First-principles data

According to DFT-PBEsol, LuO₃Y in #164 has a softest optical mode frequency at q = 0 (negative if unstable) of 68.39 cm⁻¹, an orientationally averaged electronic relative permittivity εr,∞ of 4.443 and a long-wavelength index of refraction (isotropic average) of 2.108.
According to DFT (LDA), Sb4S3Se3 in Pm (-0.5% uniaxial strain along [010]) has an electron effective mass of 0.38 mₑ.